{"formula": "GaAlS3", "sg": "Pnma, no. 62", "xc": "r²SCAN+D4", "formation energy per atom [eV atom⁻¹]": -1.01}
{"formula": "K4Mo3O10(OH)2", "sg": "P1, no. 1", "xc": "r²SCAN", "formation energy per atom [eV atom⁻¹]": -2.04}
{"formula": "Eu2Pd4As3", "sg": "I-4m2, no. 119", "xc": "r²SCAN", "formation energy per atom [eV atom⁻¹]": -0.94}
{"formula": "W2MoReC4", "sg": "P3m1", "xc": "r²SCAN", "formation energy per atom [eV atom⁻¹]": -0.11}
{"formula": "LiScSb", "sg": "F-43m", "xc": "r²SCAN", "formation energy per atom [eV atom⁻¹]": -0.56}
{"formula": "CsPd3Te2", "sg": "R-3m, no. 166", "xc": "r²SCAN+rVV10", "formation energy per atom [eV atom⁻¹]": -0.22}
{"formula": "sodium hexafluorozirconate", "sg": "P-1, no. 2", "xc": "r²SCAN", "formation energy per atom [eV atom⁻¹]": -3.64}
{"formula": "BeNiF6", "sg": "P-1, no. 2", "xc": "r²SCAN+rVV10", "formation energy per atom [eV atom⁻¹]": -2.27}
{"formula": "cubic perovskite strontium metasilicate", "xc": "r²SCAN", "formation energy per atom [eV atom⁻¹]": -2.99, "measured": "SrSiO3 (C2/c): formation enthalpy = -1633.9 kJ/mol (298 K)"}
{"formula": "CaAu5", "sg": "F-43m", "xc": "r²SCAN+rVV10", "formation energy per atom [eV atom⁻¹]": -0.42}
{"formula": "ZrTaS4", "sg": "P2/m, no. 10", "xc": "r²SCAN+rVV10", "formation energy per atom [eV atom⁻¹]": -1.46}
{"formula": "L12 ScPd3", "xc": "r²SCAN", "formation energy per atom [eV atom⁻¹]": -0.87}
{"formula": "Fe5AlSi4", "sg": "Immm", "xc": "r²SCAN", "formation energy per atom [eV atom⁻¹]": -0.30}
{"formula": "ThCo2GaGe", "sg": "P4/nmm, no. 129", "xc": "r²SCAN", "formation energy per atom [eV atom⁻¹]": -0.46}
{"formula": "orthorhombic perovskite lanthanum indate", "xc": "r²SCAN", "formation energy per atom [eV atom⁻¹]": -2.80}
{"formula": "Rb2BeSiO4", "sg": "F-43m", "xc": "r²SCAN", "formation energy per atom [eV atom⁻¹]": -2.63}